{"formula": "monoclinic (P21/c) HfO2 with Si on 3.12% of the cation sites and Sn on 3.12% of the cation sites", "case": "stress-free, one quasi-random Hf30SiSnO64 cell", "xc": "r²SCAN+rVV10", "mean Born dynamical charge of Si [e]": 4.32, "mean Born dynamical charge of Hf [e]": 5.11, "mean Born dynamical charge of Sn [e]": 4.49, "mean Born dynamical charge of O [e]": -2.53}